Calculated properties

Calculations on V substituting for Nb in GdNbO4 (C2/c) (1 in 4) with optPBE-vdW yield a cell spin magnetic moment of 28 μ_B and a maximum local spin moment of 6.772 μ_B.